Calculated properties

Q: What does HSE06 on r²SCAN geometries give for Li interstitial at the 90° Shockley partial dislocation in Si [Fd-3m] (Burgers vector 1/6⟨112⟩, line along ⟨110⟩, glide plane (111), core structure: glide set, with the double-period reconstruction, one defect per 15.4 Å of line) (remark: the same calculation in r2SCAN missed its lab check)?
A: The E$_b$ to the dislocation (E$_b$ > 0 attractive), E$_F$ − E$_{VBM}$ = 0.09 eV is 0.30 eV and the E$_b$ to the dislocation (E$_b$ > 0 attractive), E$_F$ − E$_{VBM}$ = 0.97 eV is 0.30 eV.